Calculated properties

DFT-PBEsol predicts that Nb2MoSi6 (space group C222) has a bulk modulus of 197 GPa.
revTPSS predicts that inverse Heusler Fe2CoSi has a volume of 10.6 Å³/atom.
DFT (r2SCAN) predicts that Y2AlN3 (space group Immm) (+2.4% biaxial strain in the (010) plane) has a lattice constant a of 3.329 Å, a lattice constant b of 4.733 Å, a lattice constant c of 10.00 Å, a density of 5.200 g/cm³, a mean distance to the nearest neighbour of 2.283 Å and a shortest distance from N to its first shell of neighbours of 2.231 Å.
MN12-SX gives HfZrS2Se2 (space group Cm) (+1% uniaxial strain along [010]) a calculated smallest direct gap of 1.585 eV.
DFT-PBEsol predicts that CdAlAsS (space group R3m) has an elastic constant C13 of 41.74 GPa, an elastic constant C33 of 124.1 GPa, an elastic constant C44 of 23.90 GPa, a Poisson's ratio (Hill average) of 0.316, a longitudinal speed of sound in a polycrystal of 4.898 km/s and a transverse speed of sound in a polycrystal of 2.541 km/s.
vdW-DF3-opt1 predicts that ScPS4 (scandium thiophosphate) (space group P-1) has a volume of 21.3 Å³/atom.
DFT (r2SCAN) gives LaLu3Te4F4 (space group Imm2) a lowest optical phonon at the zone centre (negative if imaginary) of 57.50 cm⁻¹.
DFT (r2SCAN) gives TiNbZr4Zn6 (space group I4/mmm) (remark: doubtful: the cell and its end members may not have kept one structure) an energy of mixing from TiZr2Zn3 and NbZr2Zn3 in the P4/mmm structure of 8.038 meV/atom.
AM05 gives L12 Pt3Ag a calculated band gap of 0.00 eV.
DFT-PBEsol predicts that ZnAgCu (space group I4mm) has a resistivity times mean free path, ρλ (mean over directions) of 7.980 10⁻¹⁶ Ω m², a resistivity times mean free path, ρλ (in the basal plane) of 7.431 10⁻¹⁶ Ω m², a resistivity times mean free path, ρλ (along c) of 9.362 10⁻¹⁶ Ω m² and a Poisson's ratio (Hill average) of 0.378.
DFT-PBEsol predicts that WMoTiC3 (space group P-6) (remark: without LO-TO splitting) has a highest zone-center phonon of 669 cm-1.
DFT (LDA) predicts that Ca2LaNbO6 (space group R3) has a calculated band gap of 3.78 eV.
r2SCAN+D3(BJ) gives CoAsO4 (space group C2/m) (+1.2% equibiaxial strain in (100)) a longest distance from As to its first shell of neighbours of 1.902 Å and a strain normal to the (100) plane of -0.751 %.
DFT (r2SCAN) predicts that Sr4SnTe5 (space group I4/mmm) ([001] axis strained uniaxially by -1.5%) (remark: doubtful) has a mean electronic relative permittivity of 9.007 and a long-wavelength refractive index (mean over directions) of 3.001.
SevenNet-0 (machine-learned potential) gives Heusler FeCo2Ge ([110] axis strained uniaxially by +2.4%) an energy relative to the unstrained cell of -1.947 meV/atom and a uniaxial stress, positive in tension of 0.676 GPa.
hybrid DFT (HSE06) gives CdAg2TiS4 (space group I-4) a calculated smallest direct gap of 2.530 eV.
DD-RSH-CAM predicts that CsKPbF6 (space group P3m1) has a calculated smallest direct gap of 9.222 eV.
DFT (LDA) gives Li2AgAsS4 (space group I-42m) an electron effective mass of 0.44 m_e.
DFT (r2SCAN) gives Ti6NiAs2 (space group P-62m) a formation energy of -0.76 eV/atom.
BEEF-vdW gives FeIr2Cd3 (space group P4/mmm) (remark: not the ground state) a magnetic moment of 0.52 μB/atom.
DFT-PBEsol predicts that NbPt2Ni (space group I-4m2) has a resistivity times mean free path, ρλ (mean over directions) of 12.62 10⁻¹⁶ Ω m², a resistivity times mean free path, ρλ (in the basal plane) of 12.07 10⁻¹⁶ Ω m², a resistivity times mean free path, ρλ (along c) of 13.88 10⁻¹⁶ Ω m², a Poisson's ratio (Hill average) of 0.326, a longitudinal speed of sound in a polycrystal of 5.078 km/s and a transverse speed of sound in a polycrystal of 2.579 km/s.
r2SCAN+D3(BJ) gives TaTiZn4 (space group Pmmm) a density of states within about 0.2 eV of the Fermi level of 0.539 states/eV per atom.
DFT (LDA) gives KRbLaYTeS3 (space group Pm) a formation energy of -1.88 eV/atom.
DFT (r2SCAN) predicts that Sr3Ti2HfO9 (space group P-3m1) has a formation energy of -3.51 eV/atom.
r2SCAN+D3(BJ) gives Ti3VC2Si2 (space group Pm) a volume of 12.4 Å³/atom.
DFT (LDA) predicts that MgYPdAg (space group R3m) (lattice parameters set to MgLaPdAg values) has a density of states within about 0.2 eV of the Fermi level of 0.585 states/eV per atom and a mean Fermi velocity of 5.443 10⁵ m/s.
hybrid DFT (HSE06) gives Ta4ZnAlN2 (space group P-6m2) a volume of 13.7 Å³/atom.
hybrid DFT (HSE06) predicts that TiTaMo2 (space group Pmmm) has a formation energy of -0.04 eV/atom.
DFT (r2SCAN) gives Ca2AuGa3 (space group Cm) ([001] axis strained by -2.4%, remaining dimensions unchanged) a mean distance to the nearest neighbour of 2.761 Å, a shortest distance from Ga to its first shell of neighbours of 2.605 Å and a longest distance from Ga to its first shell of neighbours of 3.307 Å.
hybrid DFT (HSE06) gives ZrTiCSe (space group R3m) a density of states within about 0.2 eV of the Fermi level of 0.133 states/eV per atom.
DFT-PBEsol gives GaAl2B2As5 (space group R3m) a volume of 19.0 Å³/atom.
Tersoff (force field) gives zinc-blende Si0.5Ge0.5 ([110] axis strained uniaxially by +1%) an energy relative to the unstrained cell of 0.966 meV/atom and a uniaxial stress, positive in tension of 1.458 GPa.